DFT results

DFT-HSE06 gives the point defect Pt(Ni) (12-fold site) in Ce1 Ni9 Si2 [I41/amd, No. 141] (1 out of 18) a density of states within about 0.4 eV of the Fermi level of 0.471 states/eV per atom.
SOGGA gives Sc4 Se1 Te4 [C2/m, No. 12] a density of states within about 0.4 eV of the Fermi level of 0.465 states/eV per atom.